{"compound": "bare Ru(0001)", "system": "reaction [C6H17N2Si]* + Ru(dmbd)(CO)3 → [C6H17N2Si]Ru(dmbd)(CO)2* + CO (Ru(dmbd)(CO)3 = tricarbonyl(2,3-dimethylbutadiene)ruthenium) at a full inhibitor layer of bis(dimethylamino)dimethylsilane (bound by SiMe2(NMe2)2 → SiC6H17N2* + ½ H2; 1.9 per nm²), 1.57 nm² cell", "method": "optB88-vdW//r²SCAN+rVV10", "remark": "not checked against measurements; an unconfirmed saddle", "transition-state energy relative to the separated reactants [eV]": 0.86, "Ea from the adsorbed state [eV]": 1.55}
{"compound": "amorphous Si3N4 with 4.3 NH2 and 4.3 NH per nm²", "system": "reaction Mo(CO)6 → Mo(CO)5* + CO at a full inhibitor layer of CF3COOH (bound by CF3COOH + NH2* → C2O2F3* + NH3; 3.4 per nm²), less one molecule per cell,, 1.16 nm² cell", "method": "r²SCAN+rVV10", "remark": "not checked against measurements; its edge-sharing tetrahedra may be unusually reactive; one patch of a glass that a learned potential made; the slab has a lower form", "transition-state energy relative to the separated reactants [eV]": 0.73, "Ea from the adsorbed state [eV]": 1.42, "shift of the transition-state energy by the inhibitor, inhibited less uninhibited surface, each at its best site [eV]": 0.19, "E(adsorbed products) − E(separated reactants) [eV]": 0.09, "reaction energy to the fully separated products, referenced to the separated reactants [eV]": 0.23}